Within DFT-HSE06, neutral V_{Li} in trigonal Li2UN2 (space group #164) (30-atom supercell) is found to have a near-Fermi-level density of states (DOS, window half-width ≈ 0.4 eV) of 0.093 states/eV per atom, a spin polarisation in the vicinity of the Fermi level of 99.91 %, a cell spin magnetic moment of 11 μ_B and a maximum site-projected spin moment of 1.528 μ_B.
Within WC, Ga substituting for Zn in Ba3Au2Zn2P4 (space group P-3m1) (1 in 8) is found to have a near-Fermi-level density of states (DOS, window half-width ≈ 0.4 eV) of 0.218 states/eV per atom.
Within DFT-r2SCAN, neutral V_{Fe} in tetragonal Fe2CoGa (space group #123) (32-atom supercell) is found to have a near-Fermi-level density of states (DOS, window half-width ≈ 0.4 eV) of 0.526 states/eV per atom, a spin polarisation in the vicinity of the Fermi level of -32.71 %, a cell spin magnetic moment of 51.75 μ_B and a maximum site-projected spin moment of 2.841 μ_B.
Within DFT-r2SCAN, neutral V_{Sc} (site 1 of 3) in tetragonal Sc5CuZn4 (space group #123) (40-atom supercell) is found to have a near-Fermi-level density of states (DOS, window half-width ≈ 0.4 eV) of 0.741 states/eV per atom.
Within rMS-RPBEl, La_{Ra} in monoclinic RaAs3 (space group #12) (1 out of 8) is found to have a near-Fermi-level density of states (DOS, window half-width ≈ 0.4 eV) of 0.207 states/eV per atom.
Ga_{B} (site 4 of 4) in triclinic W3CrB4 (space group #1) (1 out of 16) was studied in DFT-r2SCAN, where its near-Fermi-level density of states (DOS, window half-width ≈ 0.4 eV) equals 0.396 states/eV per atom.
Within DFT-r2SCAN, neutral V_{Ta} (site 5 of 5) in monoclinic Ta5WCN5 (space group #6) (24-atom supercell) is found to have a near-Fermi-level density of states (DOS, window half-width ≈ 0.4 eV) of 0.235 states/eV per atom.
trigonal Pt2Ni2Cu2Al9 (space group #164) was studied in DFT-PBEsol, where its near-Fermi-level density of states (DOS, window half-width ≈ 0.4 eV) equals 0.214 states/eV per atom.
Neutral Y_{i} in tetragonal Y2TaNbSi2 (space group #115) (24-atom supercell) was studied in DFT-HSE06, where its near-Fermi-level density of states (DOS, window half-width ≈ 0.4 eV) equals 0.466 states/eV per atom.
La5Pb3Se (space group P63/mcm) was studied in optB88-vdW, where its near-Fermi-level density of states (DOS, window half-width ≈ 0.4 eV) equals 0.741 states/eV per atom.
Within TASK, neutral B_{i} in tetragonal Ca8Sb5P (space group #82) (28-atom supercell) is found to have a near-Fermi-level density of states (DOS, window half-width ≈ 0.4 eV) of 0.337 states/eV per atom.
Vanadium on the Zr site in tetragonal ZrNi2Si2 (space group #139) (1 out of 5) was studied in HISS, where its near-Fermi-level density of states (DOS, window half-width ≈ 0.4 eV) equals 0.325 states/eV per atom, its spin polarisation in the vicinity of the Fermi level equals 3.30 %, its cell spin magnetic moment equals 1.193 μ_B and its maximum site-projected spin moment equals 2.487 μ_B.
tetragonal MgScPd4Ga2 (space group #123) was studied in DFT-HSE06, where its near-Fermi-level density of states (DOS, window half-width ≈ 0.4 eV) equals 0.361 states/eV per atom.
orthorhombic Cr3CN (space group #63) was studied in DFT (LDA), where its near-Fermi-level density of states (DOS, window half-width ≈ 0.4 eV) equals 0.854 states/eV per atom.
Pb_{Cu} in cubic Cu3AsS4 (space group #215) (1 out of 12) was studied in DFT (LDA), where its near-Fermi-level density of states (DOS, window half-width ≈ 0.4 eV) equals 0.430 states/eV per atom.
Vanadium on the Pd site in tetragonal TiPd2 (space group #139) (1 out of 18) was studied in DFT-PBEsol, where its near-Fermi-level density of states (DOS, window half-width ≈ 0.4 eV) equals 0.704 states/eV per atom, its spin polarisation in the vicinity of the Fermi level equals 7.60 %, its cell spin magnetic moment equals 2.588 μ_B and its maximum site-projected spin moment equals 1.883 μ_B.
A neutral Pd vacancy (site 1 of 3) in Sr2Pd4Zn3Al (space group P-4m2) (30-atom cell) was studied in MGGAC, where its near-Fermi-level density of states (DOS, window half-width ≈ 0.4 eV) equals 0.391 states/eV per atom.
Within DFT-HSE06, tetragonal Ti4Al5 (space group #139) is found to have a near-Fermi-level density of states (DOS, window half-width ≈ 0.4 eV) of 0.573 states/eV per atom.
Within DFT-HSE06, Al_{Co} (site 1 of 2) in tetragonal Co3NiSi8 (space group #123) (1 out of 12) is found to have a near-Fermi-level density of states (DOS, window half-width ≈ 0.4 eV) of 0.158 states/eV per atom.
Within r2SCAN+D3(BJ), S_{N} (site 1 of 3) in orthorhombic Hf2Zr4CN5 (space group #47) (1 out of 20) is found to have a near-Fermi-level density of states (DOS, window half-width ≈ 0.4 eV) of 0.308 states/eV per atom.
Ag_{Pt} in trigonal Sr6RhPt (space group #163) (1 out of 4) was studied in r2SCAN+SOC, where its near-Fermi-level density of states (DOS, window half-width ≈ 0.4 eV) equals 0.620 states/eV per atom.
Pb_{Pt} in hexagonal Pt2Sn3 (space group #194) (x_Pb = 6.25%) was studied in DFT-HSE06, where its near-Fermi-level density of states (DOS, window half-width ≈ 0.4 eV) equals 0.272 states/eV per atom.
Within DFT-r2SCAN, neutral V_{Pt} in rhombohedral PtCu6 (space group #166) (28-atom supercell) is found to have a near-Fermi-level density of states (DOS, window half-width ≈ 0.4 eV) of 0.300 states/eV per atom.
Within r2SCAN+rVV10+SOC, Ga_{Si} in tetragonal Pt5PbSi (space group #123) (1 out of 4) is found to have a near-Fermi-level density of states (DOS, window half-width ≈ 0.4 eV) of 0.300 states/eV per atom.